Compound; Case; Functional; Remark; Enthalpy relative to the separated reactants at 298 K [kJ/mol]
reactant complex of the gas-phase ligand exchange MoO2(acac)2 + SiH2Cl2 → MoO2(acac)Cl + SiH2ClOC(CH3)(CHC(CH3)(O)); "singlet; acac: acetylacetonate"; PBE0-D3(BJ)//ωB97X-D3(BJ); not checked against measurements; -27.7
intermediate of the gas-phase addition Mo((CH3)3CN)2Cl2 + BH3 → MoH(BH2NC(CH3)3)((CH3)3CN)Cl2; singlet state, after bond formation but before bond cleavage; r2SCAN-D4//ωB97X-D3(BJ); not checked against measurements; -134.2
the product complex of the gas-phase ligand exchange RuHCl3 + SiH4 → RuH2Cl2 + SiH3Cl; singlet; ωB97M-V//ωB97X-D3(BJ); "not checked against measurements; a ground state's spin is unsure"; -144.2
entrance-channel complex of the gas-phase W(CH3)4(NH2)2 + NH3 → W(CH3)3(NH2)3 + CH4 protolysis; multiplicity: singlet; ωB97M-V//ωB97X-D3(BJ); not checked against measurements; -41.4
reactant complex of the gas-phase ligand exchange Ti(CH3)2Cp2 + AlH3 → TiH(CH3)2Cp + AlH2Cp; multiplicity: singlet; PW6B95-D3(BJ)//ωB97X-D3(BJ); not checked against measurements; -58.7
the reactant complex of the gas-phase abstraction Nb(CH3)3Cl2 + H → Nb(CH2)(CH3)2Cl2 + H2; doublet; r2SCAN-D4//ωB97X-D3(BJ); not checked against measurements; -2.3
reactant complex of the gas-phase ligand exchange TaH3Cp2 + AlCl3 → TaH2Cp2Cl + AlHCl2; multiplicity: singlet; ωB97M-V//ωB97X-D3(BJ); not checked against measurements; -130.9
exit-channel complex of the gas-phase RhCl3 + SiHCl3 → Rh(SiCl3)Cl2 + HCl silylation; multiplicity: singlet; r2SCAN-D4//ωB97X-D3(BJ); "not checked against measurements; a ground state's spin is unsure"; -146.2
pre-reaction adduct of the vapor-phase abstraction Mo(N(CH3)2)4 + CH3 → Mo(CH3NCH2)(N(CH3)2)3 + CH4; multiplicity: doublet; r2SCAN-D4//ωB97X-D3(BJ); not checked against measurements; -122.4
encounter complex of Al(CH3)2Cl and CH3CH(CH3)OH in the gas-phase protolysis yielding Al(CH3CH(CH3)O)(CH3)Cl and CH4; multiplicity: singlet; ωB97M-V//ωB97X-D3(BJ); not checked against measurements; -104.1
intermediate of the gas-phase ligand exchange Nb((CH3)3CN)(N(CH3)2)3 + AlH(CH3)2 → NbH((CH3)3CN)(N(CH3)2)2 + Al(N(CH3)2)(CH3)2; singlet state, after bond formation but before bond cleavage; PW6B95-D3(BJ)//ωB97X-D3(BJ); not checked against measurements; -154.4
entrance-channel complex of the gas-phase In(CH3)3 + CH3CH2OH → In(CH3CH2O)(CH3)2 + CH4 protolysis; multiplicity: singlet; PBE0-D3(BJ)//ωB97X-D3(BJ); not checked against measurements; -45.1